rev-vdW-DF2 run on PdPtH6 in R-3 finished: volume = 8.5 Å³ per atom